Computed values

compound	functional	remark	thermochemical onset at 0 K [eV]
capture of a free electron by vapor-phase RuH2(CO)3 with dissociation to RuH2(CO)2⁻ + CO	PBE0-D3(BJ)//ωB97X-D3(BJ)	not checked against measurements	0.20
Rh(O2CH)2 + rearranged O2CH⁺ + 2e⁻ channel in the electron ionization of gas-phase Rh(O2CH)3	PBE0-D3(BJ)//ωB97X-D3(BJ)	not checked against measurements	10.49
H-loss channel forming SnHF⁻ in DEA to gaseous SnH2F	r²SCAN-D4//ωB97X-D3(BJ)	not checked against measurements	0.37
gas-phase ion-pair formation e⁻ + MnCp(OH) → MnCp⁺ + OH⁻ + e⁻	B2GP-PLYP-D3(BJ)//ωB97X-D3(BJ)	not checked against measurements	9.15
fragmentation of a free CrCl molecule into Cr⁺ + Cl⁻ by inelastic electron scattering	ωB97M-V//ωB97X-D3(BJ)	not checked against measurements	7.10
dissociative attachment process e + SnH2Cl2 → H⁻ + SnHCl2 in the gas phase	B2GP-PLYP-D3(BJ)//ωB97X-D3(BJ)	not checked against measurements	2.44
gas-phase dissociative ionization e⁻ + AlH(OMe) → Al(OMe) + H⁺ + 2 e⁻	B2GP-PLYP-D3(BJ)//ωB97X-D3(BJ)	not checked against measurements	14.99
gas-phase ion-pair formation e⁻ + GeMe3(OSiH3) → GeMe2(OSiH3)⁺ + CH3⁻ + e⁻	ωB97M-V//ωB97X-D3(BJ)	not checked against measurements	9.84
dissociative attachment process e + SnH3F → F⁻ + SnH3 in the gas phase	B2GP-PLYP-D3(BJ)//ωB97X-D3(BJ)	not checked against measurements	1.64
the gas-phase dissociative electron attachment e⁻ + CHI3 → CHI2 + I⁻	CCSD(T)//ωB97X-D3(BJ)	not checked against measurements	-1.08
gas-phase dipolar dissociation e⁻ + AuCl(PF3) → AuCl⁻ + PF3⁺ + e⁻	r²SCAN-D4//ωB97X-D3(BJ)	not checked against measurements	11.40
gas-phase ion-pair formation e⁻ + NiCp(OH) → NiCp⁺ + OH⁻ + e⁻	ωB97M-V//ωB97X-D3(BJ)	not checked against measurements	9.16